DFT results

WGa3 [No. 139] by DFT-LDA -> DOS near EF (about ±0.2 eV) 0.728 states/eV per atom, average Fermi velocity 3.497 10⁵ m/s
MnFeCo [No. 107], under uniaxial strain of -1% in the [100] direction by GGA-PBEsol -> DOS near EF (about ±0.2 eV) 1.135 states/eV per atom, average Fermi velocity 2.716 10⁵ m/s, maximum atom-resolved spin moment 2.380 Bohr magnetons, energy difference ΔE with respect to the unstrained lattice 0.538 meV atom⁻¹, stress along the uniaxial loading direction (positive for tension) -1.494 GPa
In2AlN2Sb [No. 44] by AM05 -> DOS near EF (about ±0.2 eV) 0.211 states/eV per atom
NaBi3 [No. 221] by GGA-PBE -> DOS near EF (about ±0.2 eV) 0.597 states/eV per atom
TaNbAsP [No. 44], +3% biaxial strain in (010), no Poisson relaxation by GGA-PBE (remark: doubtful) -> DOS near EF (about ±0.2 eV) 0.169 states/eV per atom
Co3NiSi4 [No. 146], under uniaxial strain of +3% in the [1-100] direction by GGA-PBE -> DOS near EF (about ±0.2 eV) 0.405 states/eV per atom, energy difference ΔE with respect to the unstrained lattice 7.926 meV atom⁻¹, stress along the uniaxial loading direction (positive for tension) 7.569 GPa
Ti2HfCN2 [No. 156], +2% biaxial strain in (0001), no Poisson relaxation by TPSS -> DOS near EF (about ±0.2 eV) 0.376 states/eV per atom
HfIr2NiSi4 [No. 6], +1.6% (010) biaxial strain by GGA-PBEsol -> DOS near EF (about ±0.2 eV) 0.525 states/eV per atom
HfZr2Se6 [P-3m1], at 2 GPa by r²SCAN (remark: doubtful) -> DOS near EF (about ±0.2 eV) 0.245 states/eV per atom
Li2Ag4ZnPb [No. 166] by rSCAN -> DOS near EF (about ±0.2 eV) 0.264 states/eV per atom
NbMo2Se4 [C2/m] by GGA-PBEsol -> DOS near EF (about ±0.2 eV) 0.562 states/eV per atom
PbNbO3 [Pm-3m], on the lattice of BaNbO3 by GGA-PBEsol -> DOS near EF (about ±0.2 eV) 0.403 states/eV per atom